DFT results

Formula & Symmetry & Method & Mean imaginary dielectric constant ε₂ due to interband transitions at wavelengths of 800 to 2500 nm \\
\hline
ZnRu$_{4}$Ti$_{3}$ & No. 166 & r2SCAN meta-GGA & 32 \\